DFT results

According to r2SCAN+D3(BJ), a 2D slab of monoclinic W3Mo2S6Se4 [Cm] (number of layers: 1) has an E_form of -0.80 eV/atom. At the r²SCAN level, Mg6ZnGa [C2/m] shows an a-axis length of 6.220 Å, a lattice constant b of 6.220 Å and a length of lattice vector c of 8.952 Å. At the PBEsol level, a (110)-oriented surface of tetragonal Mg4ZrAg5 [P4/mmm] (6.8 Å thick film) (remark: doubtful) shows an electronic density of states near the Fermi level (within about 0.2 eV) of 0.499 states/eV per atom. According to r²SCAN, the v_Ir⁰ defect in orthorhombic CaLaIr [Pnma] (24-site supercell) has an average outward relaxation of the first-neighbor shell around the defect of 0.094 Å and a largest host-atom relaxation distance of 0.237 Å.